The reaction Ru(tmm)(CO)3 → C7H5O3Ru* + H* (by C-H scission; Ru(tmm)(CO)3 = tricarbonyl(trimethylenemethane)ruthenium) on bare Rh(111) (0.99 nm² cell, gas at 10 Pa) was studied in transition-state theory on r²SCAN+rVV10 (remark: this method missed its lab check on sticking probabilities; other bonds change too; r2SCAN+rVV10's magnetism here may be an artefact), where its base-10 logarithm of the reverse rate coefficient in s⁻¹ at 250 °C equals 6.5 and its log10 of the reactive uptake coefficient at 250 °C equals 0.0. Within transition-state theory on rev-vdW-DF2//r²SCAN+rVV10, the reaction C7H5O2* → C7H5O* + O* at a full inhibitor layer of benzoic acid (bound by PhCOOH → C7H5O2* + ½ H2; 5.4 per nm²) on bare Cu(111) slab (1.48 nm² of surface per supercell) (remark: r2SCAN+rVV10 missed its lab check on layers' densities and losses; other bonds change too; the products may lie far above their lowest places; with estimated vibrations) is found to have a base-10 logarithm of the reverse rate coefficient in s⁻¹ at 250 °C of 10.6. Within transition-state theory on optB88-vdW//r²SCAN+rVV10, the reaction [C2H5S]* + Ru(tmm)(CO)3 → [C2H5S]Ru(tmm)(CO)2* + CO (Ru(tmm)(CO)3 = tricarbonyl(trimethylenemethane)ruthenium) at a full inhibitor layer of diethyl disulfide (bound by Et2S2 → 2 C2H5S*; 2.8 per nm²) on bare TiN(100) (1.78 nm² cell, gas at 10 Pa) (remark: not checked against measurements; a higher saddle may lie on the way; from a constrained structure, not a true saddle; other bonds change too; with estimated vibrations) is found to have a base-10 logarithm of the reverse rate coefficient in s⁻¹ at 250 °C of 5.9. The reaction Si-H* + RuO4 → Si-(RuO4·H)* on NH₂/H-terminated Si(100)-(2×1) (one of each per dimer, all NH₂ on the same side of the dimer row) (at a gas pressure of 10 Pa, in a 1.18 nm² simulation cell) was studied in transition-state theory on rev-vdW-DF2//r²SCAN+rVV10 (remark: this method missed its lab check on sticking probabilities; a lower path may exist; a lower, reacted state exists), where its base-10 logarithm of the reverse rate coefficient in s⁻¹ at 250 °C equals -15.2 and its log10 of the reactive uptake coefficient at 250 °C equals 0.0. The reaction Hf(MeCp)2Me2 → C14H19Hf* + H* (by C-H scission; Hf(MeCp)2Me2 = dimethylbis(methylcyclopentadienyl)hafnium) on bare Ru(0001) (1.57 nm² cell, gas at 10 Pa) was studied in transition-state theory on r²SCAN+rVV10 (remark: this method missed its lab check on sticking probabilities; a higher saddle may lie on the way; a lower path may exist; with estimated vibrations), where its base-10 logarithm of the reverse rate coefficient in s⁻¹ at 250 °C equals 7.4 and its log10 of the reactive uptake coefficient at 250 °C equals 0.0. The reaction Mo(PhEt)(PhEt·H)* + H2 → MoH(PhEt)(PhEt·H)* + H* (with that H on an atom that held the fragment) on β-Si3N4(0001) with 6.0 OH and 6.0 NH per nm², carrying the product of O-H* + Mo(PhEt)2 → O-Mo(PhEt)(PhEt·H)* (at a gas pressure of 10 Pa, in a 1.50 nm² simulation cell) was studied in transition-state theory on ωB97M-V//r²SCAN+rVV10 (remark: not checked against measurements; a lower path may exist; a product has no bond to the surface, and might desorb; other bonds change too; the reference surface relaxed to a lower form; the slab has a lower form; the surface rearranged as it relaxed), where its base-10 logarithm of the reverse rate coefficient in s⁻¹ at 250 °C equals -0.8. The reaction HfCl4 → HfCl3* + Cl* on amorphous Al₂O₃ surface with 7.2 F atoms per nm² (at a gas pressure of 10 Pa, in a 1.11 nm² simulation cell) was studied in transition-state theory on rev-vdW-DF2//r²SCAN+rVV10 (remark: this method missed its lab check on sticking probabilities; an unconfirmed saddle; one patch of a glass that a learned potential made; the slab has a lower form; with estimated vibrations), where its base-10 logarithm of the reverse rate coefficient in s⁻¹ at 250 °C equals 8.7. Within transition-state theory on r²SCAN+rVV10, the reaction Ru(tmm)(CO)3 → C7H5O3Ru* + H* (by C-H scission; Ru(tmm)(CO)3 = tricarbonyl(trimethylenemethane)ruthenium) on bare WC(0001), ending in W (0.88 nm² cell, gas at 10 Pa) (remark: this method missed its lab check on sticking probabilities; with estimated vibrations) is found to have a base-10 logarithm of the reverse rate coefficient in s⁻¹ at 250 °C of 2.5 and a log10 of the reactive uptake coefficient at 250 °C of 0.0. The reaction Ru(EtCp)2 → Ru(EtCp)* + EtCp* (Ru(EtCp)2 = bis(ethylcyclopentadienyl)ruthenium) at a full inhibitor layer of aniline (bound by aniline → aniline*; 1.3 per nm²), less one molecule per cell, on bare Ir(111) slab (at a gas pressure of 10 Pa, in a 1.59 nm² simulation cell) was studied in transition-state theory on r²SCAN+rVV10 (remark: not checked against measurements; from a constrained structure, not a true saddle; with estimated vibrations), where its base-10 logarithm of the reverse rate coefficient in s⁻¹ at 250 °C equals 4.0 and its log10 of the reactive uptake coefficient at 250 °C equals 0.0. The reaction Mo(NMe2)3* + H2 → MoH(NMe2)2* + HNMe2 on methylated amorphous SiO2 (a model of SiOCH), with 2.8 Si-CH3 and 1.4 OH per nm², carrying the product of O-H* + Mo(NMe2)4 → O-Mo(NMe2)3* + HNMe2 (at a gas pressure of 10 Pa, in a 1.45 nm² simulation cell) was studied in transition-state theory on r²SCAN+rVV10 (remark: not checked against measurements; a structure isn't fully relaxed; one patch of a glass that a learned potential made; the reference surface isn't in its lowest form; the reference surface relaxed to a lower form; the slab may have a lower form), where its base-10 logarithm of the reverse rate coefficient in s⁻¹ at 250 °C equals 4.3, its −k_B d ln k_des/d(1/T) of the gaseous product at 250 °C equals 0.74 eV, its log10 of the product desorption prefactor in s⁻¹ (250 °C) equals 17.3 and its common logarithm of k_des in s⁻¹ for the volatile product at 250 °C equals 10.2. Within transition-state theory on optB88-vdW//r²SCAN+rVV10, the reaction O-H* + Hf(NEtMe)4 → O-Hf(NEtMe)3* + HNEtMe (Hf(NEtMe)4 = tetrakis(ethylmethylamido)hafnium) on amorphous InGaZnO4 with 6.9 OH per nm² (2.33 nm² cell, gas at 10 Pa) (remark: r2SCAN+rVV10 missed its lab check on sticking probabilities; one patch of a glass that a learned potential made; other bonds change too; the slab has a lower form) is found to have a base-10 logarithm of the reverse rate coefficient in s⁻¹ at 250 °C of 7.4 and a log10 of the reactive uptake coefficient at 250 °C of 0.0. The reaction Ru(tmm)(CO)3 → C7H5O3Ru* + H* (by C-H scission; Ru(tmm)(CO)3 = tricarbonyl(trimethylenemethane)ruthenium) on bare NiAl(110) slab (at a gas pressure of 10 Pa, in a 0.92 nm² simulation cell) was studied in transition-state theory on rev-vdW-DF2//r²SCAN+rVV10 (remark: this method missed its lab check on sticking probabilities; a higher saddle may lie on the way; with estimated vibrations), where its base-10 logarithm of the reverse rate coefficient in s⁻¹ at 250 °C equals 7.4 and its log10 of the reactive uptake coefficient at 250 °C equals -1.1. The reaction MoO2Cl2 → MoO2Cl2* (between the inhibitors) at a full inhibitor layer of butanethiol (bound by BuSH → C4H9S* + ½ H2; 6.1 per nm²), less one molecule per cell, on bare W(110) slab (at a gas pressure of 10 Pa, in a 1.48 nm² simulation cell) was studied in transition-state theory on rev-vdW-DF2//r²SCAN+rVV10 (remark: not checked against measurements; from a constrained structure, not a true saddle; its electronic state is in doubt; the inhibitors move aside, over an unknown barrier; the reference layer relaxed to a lower form; the top may be a constrained point on the way into the layer; with estimated vibrations), where its base-10 logarithm of the reverse rate coefficient in s⁻¹ at 400 °C equals -12.8. Within transition-state theory on rev-vdW-DF2//r²SCAN+rVV10, the reaction O-H* + Si(nPr)Cl3 → O-Si(nPr)Cl2* + HCl (Si(nPr)Cl3 = trichloro(propyl)silane) on amorphous HfO₂ surface bearing 6.7 OH groups per nm² (at a gas pressure of 10 Pa, in a 1.19 nm² simulation cell) (remark: this method missed its lab check on sticking probabilities; a higher saddle may lie on the way; one patch of a glass that a learned potential made; other bonds change too; the saddle may be that of another motion) is found to have a base-10 logarithm of the reverse rate coefficient in s⁻¹ at 250 °C of 5.0 and a log10 of the reactive uptake coefficient at 250 °C of -3.5. Within transition-state theory on r²SCAN+rVV10, the reaction C4H9S* → C4H9* + S* at a full inhibitor layer of butanethiol (bound by BuSH → C4H9S* + ½ H2; 5.4 per nm²) on bare Pt(111) slab (1.67 nm² of surface per supercell) (remark: this method missed its lab check on layers' densities and losses; the products may lie far above their lowest places; the reference surface relaxed to a lower form; with estimated vibrations) is found to have a base-10 logarithm of the reverse rate coefficient in s⁻¹ at 250 °C of 6.2. The reaction [C4H9S]* + Hf(NMe2)4 → NMe2* + [C4H9S]Hf(NMe2)3 (Hf(NMe2)4 = tetrakis(dimethylamido)hafnium) at a full inhibitor layer of butanethiol (bound by BuSH → C4H9S* + H*; 4.4 per nm²), less one molecule per cell, on NiSi(010) (bare, space group Pnma, shortest axis b) (at a gas pressure of 10 Pa, in a 1.13 nm² simulation cell) was studied in transition-state theory on r²SCAN+rVV10 (remark: not checked against measurements; from a constrained structure, not a true saddle; other bonds change too; the reference layer relaxed to a lower form; the slab has a lower form; with estimated vibrations), where its base-10 logarithm of the reverse rate coefficient in s⁻¹ at 250 °C equals -7.1.